DFT results

Calculations on a Ga atom (bonded to 4 O; 3.30 Å from the defect) at interstitial H (charge -1; as H on metal; nearest metals Zn at 1.8 Å, In at 1.8 Å, In at 2.6 Å, In at 3.2 Å and Ga at 3.3 Å) in InGaZnO4 (amorphous) with LAK on r²SCAN geometries (remark: such values missed their lab check; a learned potential made the glass; usually not the lowest form at this charge; includes a lasting rearrangement of the glass) yield a ⁷¹Ga QCC (C_Q) of 22.0 MHz.

Calculations on a Ga atom (bonded to 4 O; 3.40 Å from the defect) at interstitial H (charge +1; as a hydroxyl; nearest metals In at 2.7 Å, In at 2.8 Å, In at 2.9 Å, In at 2.9 Å and In at 3.0 Å) in a-In–Ga–Zn–O with cation ratio In:Ga:Zn = 2:3:1 with LAK on r²SCAN geometries (remark: such values missed their lab check; a learned potential made the glass) yield a ⁷¹Ga QCC (C_Q) of -16.4 MHz.

With LAK on r²SCAN geometries, we obtain for a Ga atom (bonded to 5 O at 1.92 to 1.97 Å) in indium gallium oxide (amorphous, 2 In per 1 Ga) (melt-quench model no. 1, without defects) (remark: such values missed their lab check; a learned potential made the glass) a ⁷¹Ga QCC (C_Q) of 21.4 MHz.

Calculations on a Ga atom (bonded to 4 O; 2.97 Å from the defect) at an O vacancy (charge +2; the missing O was bonded to 1 In and 3 Zn; nearest metals In at 1.6 Å, Zn at 2.5 Å, Zn at 2.5 Å, Zn at 2.7 Å and Ga at 3.0 Å) in amorphous In-Ga-Zn oxide (In:Ga:Zn = 1:1:4) with HSE06 on r²SCAN geometries (remark: such values missed their lab check; a learned potential made the glass) yield a ⁷¹Ga QCC (C_Q) of 9.7 MHz.

Calculations on a Ga atom (bonded to 4 O; 2.83 Å from the defect) at interstitial H (charge -1; as H on metal; nearest metals In at 1.7 Å, Ga at 2.6 Å, Zn at 2.7 Å, Ga at 2.8 Å and Zn at 3.1 Å) in a-In–Ga–Zn–O with cation ratio In:Ga:Zn = 2:1:3 with LAK on r²SCAN geometries (remark: such values missed their lab check; a learned potential made the glass; usually not the lowest form at this charge; includes a lasting rearrangement of the glass) yield a ⁷¹Ga QCC (C_Q) of 16.4 MHz.

With HSE06 on r²SCAN geometries, we obtain for a Ga atom (bonded to 4 O; 2.59 Å from the defect) at an O vacancy (charge 0; the missing O was bonded to 1 In, 1 Ga and 1 Zn; nearest metals Zn at 1.7 Å, In at 2.0 Å, Ga at 2.6 Å, Zn at 3.2 Å and Ga at 3.6 Å) in amorphous In-Ga-Zn oxide (In:Ga:Zn = 1:3:2) (remark: such values missed their lab check; a learned potential made the glass) a ⁷¹Ga QCC (C_Q) of 20.5 MHz.

With LAK on r²SCAN geometries, we obtain for a Ga atom (bonded to 4 O; 3.26 Å from the defect) at an O vacancy holding two H (charge +2; as one H on metal and a hydroxyl; the missing O was bonded to 1 In, 1 Ga and 2 Zn; nearest metals In at 1.8 Å, Zn at 2.0 Å, Zn at 2.2 Å, Ga at 2.4 Å and Zn at 3.6 Å) in a-In–Ga–Zn–O with cation ratio In:Ga:Zn = 2:1:1 (remark: such values missed their lab check; a learned potential made the glass; the sign means little, as η is near 1) a ⁷¹Ga QCC (C_Q) of -17.0 MHz.

With r²SCAN with semicore states, we obtain for a Ga atom (bonded to 4 O at 1.81 to 1.89 Å) in gallium zinc oxide (amorphous, 2 Ga per 1 Zn) (melt-quench model no. 1, without defects) (remark: such values missed their lab check; a learned potential made the glass) a ⁷¹Ga QCC (C_Q) of 18.5 MHz.